Simulation summary

Fe(001)/P4mm-BaTiO3(001)/Fe(001) junction in short circuit, 17 cation planes thick, ending in TiO2, bcc Fe strained to fit the film, abrupt single-domain model, planes counted from the interface that the polarization points away from; r2SCAN+rVV10 (remark: not checked against measurements); average cation charge from Bader analysis in cation layer 13 2.29 e; average cation charge from Bader analysis in cation layer 14 1.56 e; average cation charge from Bader analysis in cation layer 15 2.28 e; average cation charge from Bader analysis in cation layer 16 1.57 e; average cation charge from Bader analysis in cation layer 17 1.94 e
a shorted capacitor of tetragonal (P4mm) BaTiO3 (001) between Ru-ended RuAl(001) electrodes, 16 cation planes thick, ending in TiO2 below and BaO above, CsCl-type RuAl strained to fit the film, abrupt single-domain model, polarized toward the top interface, planes counted from the interface that the polarization points away from; r2SCAN+rVV10 (remark: not checked against measurements; the electrode is strained by up to 5.9%); average cation charge from Bader analysis in cation layer 13 2.30 e; average cation charge from Bader analysis in cation layer 14 1.56 e; average cation charge from Bader analysis in cation layer 15 2.27 e; average cation charge from Bader analysis in cation layer 16 1.42 e
a shorted capacitor of tetragonal (P4mm) BaTiO3 (001) between Ir(001) electrodes, 16 cation planes thick, ending in TiO2 below and BaO above, fcc Ir strained to fit the film, abrupt single-domain model, polarized toward the top interface, planes counted from the interface that the polarization points away from; r2SCAN+rVV10 (remark: not checked against measurements); average cation charge from Bader analysis in cation layer 13 2.28 e; average cation charge from Bader analysis in cation layer 14 1.57 e; average cation charge from Bader analysis in cation layer 15 2.27 e; average cation charge from Bader analysis in cation layer 16 1.54 e
NiAl(001)/BaTiO3(001)/NiAl(001) capacitor (P4mm film, Ni-terminated electrodes) under short-circuit boundary conditions, 17-cation-layer film, BaO termination, CsCl-structured NiAl strained to the film lattice, abrupt monodomain model, polarization pointing from the first layer to the last; r2SCAN+rVV10 (remark: not checked against measurements); average cation charge from Bader analysis in cation layer 13 1.56 e; average cation charge from Bader analysis in cation layer 14 2.29 e; average cation charge from Bader analysis in cation layer 15 1.56 e; average cation charge from Bader analysis in cation layer 16 2.27 e; average cation charge from Bader analysis in cation layer 17 1.50 e
Au(001)/P4mm-BaTiO3(001)/Au(001) junction in short circuit, 17 cation planes thick, ending in TiO2, fcc Au strained to fit the film, abrupt single-domain model, planes counted from the interface that the polarization points away from; r2SCAN+rVV10 (remark: not checked against measurements); average cation charge from Bader analysis in cation layer 13 2.28 e; average cation charge from Bader analysis in cation layer 14 1.56 e; average cation charge from Bader analysis in cation layer 15 2.29 e; average cation charge from Bader analysis in cation layer 16 1.56 e; average cation charge from Bader analysis in cation layer 17 2.24 e
a shorted capacitor of tetragonal (P4mm) BaTiO3 (001) between RuO2-ended SrRuO3(001) electrodes, 13 cation planes thick, ending in BaO, cubic perovskite SrRuO3 strained to fit the film, abrupt single-domain model, planes counted from the interface that the polarization points away from; r2SCAN+rVV10 (remark: not checked against measurements); average cation charge from Bader analysis in cation layer 13 1.57 e
a shorted capacitor of tetragonal (P4mm) BaTiO3 (001) between Cr(001) electrodes, 17 cation planes thick, ending in BaO, bcc Cr strained to fit the film, abrupt single-domain model, polarity named as it started, planes counted from the interface that the polarization points away from; r2SCAN+rVV10 (remark: not checked against measurements; the film lost most of its polarization as it relaxed); average cation charge from Bader analysis in cation layer 13 1.56 e; average cation charge from Bader analysis in cation layer 14 2.24 e; average cation charge from Bader analysis in cation layer 15 1.56 e; average cation charge from Bader analysis in cation layer 16 2.19 e; average cation charge from Bader analysis in cation layer 17 1.44 e
Pt(001)/P4mm-PbTiO3(001)/Pt(001) junction in short circuit, 25 cation planes thick, ending in TiO2, fcc Pt strained to fit the film, abrupt single-domain model, planes counted from the interface that the polarization points away from; r2SCAN+rVV10 (remark: not checked against measurements); average cation charge from Bader analysis in cation layer 13 2.29 e; average cation charge from Bader analysis in cation layer 14 1.43 e; average cation charge from Bader analysis in cation layer 15 2.29 e; average cation charge from Bader analysis in cation layer 16 1.43 e; average cation charge from Bader analysis in cation layer 17 2.29 e; average cation charge from Bader analysis in cation layer 18 1.43 e
IrAl(001)/PbTiO3(001)/IrAl(001) capacitor (P4mm film, Ir-terminated electrodes) under short-circuit boundary conditions, 17-cation-layer film, PbO termination, CsCl-structured IrAl strained to the film lattice, abrupt monodomain model, polarization pointing from the first layer to the last; r2SCAN+rVV10 (remark: not checked against measurements; the electrode is strained by up to 8.3%); average cation charge from Bader analysis in cation layer 13 1.43 e; average cation charge from Bader analysis in cation layer 14 2.29 e; average cation charge from Bader analysis in cation layer 15 1.43 e; average cation charge from Bader analysis in cation layer 16 2.28 e; average cation charge from Bader analysis in cation layer 17 1.12 e
short-circuited SrRuO3/PbTiO3/SrRuO3 (001) capacitor with a tetragonal P4mm film and SrO-terminated electrodes, 17 cation planes thick, ending in TiO2, cubic perovskite SrRuO3 strained to fit the film, abrupt single-domain model, with Al in place of all the outermost cations at its top interface, polarized toward the top interface, reached by spontaneous reversal from the opposite polarity, planes counted from the interface that the polarization points away from; r2SCAN+rVV10 (remark: not checked against measurements); average cation charge from Bader analysis in cation layer 13 2.30 e; average cation charge from Bader analysis in cation layer 14 1.43 e; average cation charge from Bader analysis in cation layer 15 2.31 e; average cation charge from Bader analysis in cation layer 16 1.39 e; average cation charge from Bader analysis in cation layer 17 2.52 e
Ag(001)/P4mm-KNbO3(001)/Ag(001) junction in short circuit, 17 cation planes thick, ending in NbO2, fcc Ag strained to fit the film, abrupt single-domain model, polarity named as it started, planes counted from the interface that the polarization points away from; r2SCAN+rVV10 (remark: not checked against measurements; the film lost most of its polarization as it relaxed); average cation charge from Bader analysis in cation layer 13 2.80 e; average cation charge from Bader analysis in cation layer 14 0.83 e; average cation charge from Bader analysis in cation layer 15 2.79 e; average cation charge from Bader analysis in cation layer 16 0.83 e; average cation charge from Bader analysis in cation layer 17 2.68 e
a shorted capacitor of tetragonal (P4mm) KNbO3 (001) between Ru-ended RuAl(001) electrodes, 17 cation planes thick, ending in NbO2, CsCl-type RuAl strained to fit the film, abrupt single-domain model, planes counted from the interface that the polarization points away from; r2SCAN+rVV10 (remark: not checked against measurements; the electrode is strained by up to 5.8%); average cation charge from Bader analysis in cation layer 13 2.86 e; average cation charge from Bader analysis in cation layer 14 0.83 e; average cation charge from Bader analysis in cation layer 15 2.85 e; average cation charge from Bader analysis in cation layer 16 0.83 e; average cation charge from Bader analysis in cation layer 17 2.38 e
Pt(001)/P4mm-BaTiO3(001)/Pt(001) junction in short circuit, 17 cation planes thick, ending in BaO, at -3% biaxial strain, fcc Pt strained to fit the film, single domain, planes counted from the interface that the polarization points away from; r2SCAN+rVV10 (remark: not checked against measurements; an interface reacted); average cation charge from Bader analysis in cation layer 13 1.56 e; average cation charge from Bader analysis in cation layer 14 2.27 e; average cation charge from Bader analysis in cation layer 15 1.56 e; average cation charge from Bader analysis in cation layer 16 2.26 e; average cation charge from Bader analysis in cation layer 17 1.53 e
short-circuited SrIrO3/PbTiO3/SrIrO3 (001) capacitor with a tetragonal P4mm film and IrO2-terminated electrodes, 17 cation planes thick, ending in PbO, cubic perovskite SrIrO3 strained to fit the film, abrupt single-domain model, planes counted from the interface that the polarization points away from; r2SCAN+rVV10 (remark: not checked against measurements); average cation charge from Bader analysis in cation layer 13 1.43 e; average cation charge from Bader analysis in cation layer 14 2.30 e; average cation charge from Bader analysis in cation layer 15 1.43 e; average cation charge from Bader analysis in cation layer 16 2.29 e; average cation charge from Bader analysis in cation layer 17 1.43 e
V(001)/P4mm-BaTiO3(001)/V(001) junction in short circuit, 16 cation planes thick, ending in TiO2 below and BaO above, bcc V strained to fit the film, abrupt single-domain model, polarized away from the top interface, planes counted from the interface that the polarization points away from; r2SCAN+rVV10 (remark: not checked against measurements; the electrode is strained by up to 5.9%); average cation charge from Bader analysis in cation layer 13 1.56 e; average cation charge from Bader analysis in cation layer 14 2.27 e; average cation charge from Bader analysis in cation layer 15 1.57 e; average cation charge from Bader analysis in cation layer 16 1.81 e
short-circuited SrMoO3/KNbO3/SrMoO3 (001) capacitor with a tetragonal P4mm film and MoO2-terminated electrodes, 17 cation planes thick, ending in KO, cubic perovskite SrMoO3 strained to fit the film, abrupt single-domain model, planes counted from the interface that the polarization points away from; r2SCAN+rVV10 (remark: not checked against measurements); average cation charge from Bader analysis in cation layer 13 0.83 e; average cation charge from Bader analysis in cation layer 14 2.84 e; average cation charge from Bader analysis in cation layer 15 0.83 e; average cation charge from Bader analysis in cation layer 16 2.81 e; average cation charge from Bader analysis in cation layer 17 0.83 e